DFT results

At the DD-RSH-CAM level, an Er-on-Pb substitution in Pb2ZrTiO6 (R3m) (site 3a, first coordination shell 9 × O, average site–O distance 2.77 Å) shows a closest erbium–oxygen distance, charge state +1 of 2.22 Å, an erbium displacement from the lattice site in the +1 charge state of 0.46 Å, a closest erbium–oxygen distance, charge state 0 of 2.26 Å and an erbium displacement from the lattice site in the 0 charge state of 0.52 Å.
At the HSE06 level, Er on Bi's site in Aurivillius-phase SrBi2Ta2O9 (Cmc21) shows a closest erbium–oxygen distance, charge state 0 of 2.18 Å and an erbium displacement from the lattice site in the 0 charge state of 0.12 Å.